We ran r²SCAN+U on NiZnSrO₃ in Pmc2₁, orthorhombic and found that its volume is 12.2 Å³/atom.
When the (310) surface of Ta2CoB2 in P4/mbm is calculated with DFT (PBEsol), the surface energy is 3.38 J/m2.
When the (02-21) surface plane of Mn₃Ti₂Zr in R3m, rhombohedral is calculated with r2SCAN meta-GGA, the surface energy is 1.85 J/m2.
When Co3F10 in P21 (couplings: orders-hse06, transition: Néel, kelvin: 300) is calculated with HSE06 fit to orders, Monte Carlo (remark: classical, and 398 K with the quantum factor), the Néel temperature by the fit to orders in HSE06 is 271 K.
When NbGe₃ in P-1, triclinic is calculated with r2SCAN meta-GGA, the net moment is 0.00 μB/atom.
We ran r2SCAN meta-GGA on the (10-11) surface plane of IrCo₃Zn₂S₈ in R-3m, rhombohedral (nonmagnetic calculation) (remark: may be polar) and found that its surface energy is 1.20 J/m2.
When Mn₂CoS₃ in R-3m, rhombohedral is calculated with r²SCAN+rVV10, the largest atomic moment is 4.22 μB, the magnetisation is 0.00 T and the lead of parallel spins over the best other order is -94 meV per magnetic atom.
When Cu₉Ge in P1, triclinic is calculated with r2SCAN meta-GGA, the net moment is 0.00 μB/atom.